Calculated properties

Formula & Space group & Case & Functional & Remark & Formation enthalpy [eV] \\
\hline
Zr4InN3 & P63/mmc & neutral N vacancy (site 1 of 2), 48-atom cell, from the pure elements & GGA-PBEsol & - & 3.6 \\
monoclinic Sc$_{4}$InAlN$_{6}$ & P2/m & neutral O interstitial, 24-atom supercell, elemental reference states & r²SCAN & - & 0.2 \\
rhombohedral copper indium disulfide & R3m & neutral S vacancy (next to 3 Cu and 1 In), 28-atom supercell, elemental reference states & GGA-PBEsol & - & 1.2 \\
triclinic H$_{4}$MnPO$_{5}$F & P$\bar{1}$ & neutral H vacancy (site 3 of 4), 24-atom supercell, elemental reference states & HSE & doubtful: it includes the strain energy of another functional's geometry & 2.0 \\
tetragonal Ca$_{2}$Pd$_{3}$AgSb$_{4}$ & P$\bar{4}$m2 & neutral Ca vacancy, 30-atom supercell, elemental reference states & DFT-LDA & doubtful: it includes the strain energy of another functional's geometry & 3.7 \\
triclinic Pb$_{4}$Sn$_{2}$Se$_{3}$Te$_{3}$ & P1 & neutral Se vacancy (site 1 of 3), 24-atom supercell, elemental reference states & DFT-LDA & doubtful: it includes the strain energy of another functional's geometry & 2.5 \\
hexagonal TaIrAl & P$\bar{6}$2m & neutral Ir on the Al site, 27-atom supercell, elemental reference states & GGA-PBEsol & - & -0.2 \\
trigonal HfNbCSn & P$\bar{3}$m1 & neutral C vacancy (next to 6 Hf), 32-atom supercell, elemental reference states & mBEEF & doubtful: it includes the strain energy of another functional's geometry & 3.4 \\